Task: estimate the r2SCAN+U result for U(PO₄)Cl (space group Cmcm, #63).
Answer: volume 15.6 Å^3/atom

Q: What does a learned potential, on a structure that the potential relaxed and DFT didn't give for Ba₃Y₂Fe₃O₁₂ (space group R3, #146)?
A: The mean atomic volume of the structure optimised with a machine-learned potential and not with DFT is 12.83 Å^3/atom, the E_f (MLIP energy and geometry, not DFT-relaxed) is -2.599 eV/atom and the ML-potential decomposition energy (negative if stable, structure relaxed by the potential and not by DFT) is 100 meV/atom.